We ran DFT (r2SCAN) on the (10-10) surface plane of CdMg2O3 (No. 164) (outermost layer O (out of MgO), subsurface Mg (out of MgO) and CdO) and found that its perpendicular relaxation of the outermost oxygen atoms away from the slab's central plane is -0.22 Å. When the (100) surface plane of MgSe2Zn (No. 31) (outermost layer MgSe2Zn, subsurface MgSe2Zn, from the bulk band edges) is calculated with hybrid DFT (HSE06), the valence band maximum below the vacuum level is 6.54 eV. When the (001) surface plane of B2Fe5P (No. 140) (outermost layer P, subsurface 2 Fe and, on the other side, outermost layer 2 Fe, subsurface FeB2) is calculated with DFT (r2SCAN), the surface energy averaged over both terminations is 1.93 J/m^2 and the azimuthally averaged mean surface stress (tensile > 0) is 1.3 N/m. When an antimony vacancy (V_Sb) in Al3Ge2O14SbSr3 (No. 150) is calculated with r2SCAN with HSE06 band edges (remark: further charges may be stable), the number of unpaired electrons (q = +3) is 0.00, the number of unpaired electrons (q = +2) is 1, the number of unpaired electrons (q = +1) is 0.00, the number of unpaired electrons (q = 0) is 1, the number of unpaired electrons (q = -1) is 0.00 and the number of unpaired electrons (q = -4) is 1.